Simulation summary

| formula | case | functional | remark | thermochemical threshold at 0 K [eV] |
|---|---|---|---|---|
| reaction SeH(NH$_2$)(g) + e⁻ → SeH⁻(g) + NH$_2$(g) | - | B2GP-PLYP-D3(BJ)//ωB97X-D3(BJ) | not checked against measurements | 0.21 |
| the gas-phase dissociative ionization e⁻ + C5F10O → CF3C(O)C(CF3)2 + F⁺ + 2 e⁻ | parent molecule: perfluoro(3-methyl-2-butanone) | r2SCAN-D4//ωB97X-D3(BJ) | - | 21.74 |
| e + HfOI$_2$ → I + HfOI+ + 2e (dissociative ionization, gas phase) | - | CCSD(T)//ωB97X-D3(BJ) | not checked against measurements | 11.00 |
| reaction ZnCl$_2$(C$_2$H$_4$)(g) + e⁻ → ZnCl$_2$(g) + C$_2$H$_4$⁺(g) + 2e⁻ | - | B2GP-PLYP-D3(BJ)//ωB97X-D3(BJ) | not checked against measurements | 10.61 |
| process CHF$_2$CN(g) + e⁻ → CF$_2$CN(g) + H⁺(g) + 2e⁻ | parent molecule: difluoroacetonitrile | r2SCAN-D4//ωB97X-D3(BJ) | - | 17.35 |
| the gas-phase ion-pair formation e⁻ + SiHBrI → SiBrI⁺ + H⁻ + e⁻ | - | CCSD(T)//ωB97X-D3(BJ) | not checked against measurements | 10.28 |
| gas-phase dissociative ionization e⁻ + HfCp2(OMe)2 → HfCp2(OMe) + OCH3⁺ (rearranged) + 2 e⁻ | - | r2SCAN-D4//ωB97X-D3(BJ) | not checked against measurements | 11.55 |
| e + ZnFI → I + ZnF+ + 2e (dissociative ionization, gas phase) | - | CCSD(T)//ωB97X-D3(BJ) | not checked against measurements | 12.61 |